Ag3CoF6 (#12) by r2SCAN+U -> largest atomic magnetic moment 3.11 μB
MnFeRe2O8 (#2) by r2SCAN+U -> largest atomic magnetic moment 4.04 μB, μ0M 0.00 T, energetic preference for ferromagnetism over the lowest-lying alternative ordering -26 meV per magnetic atom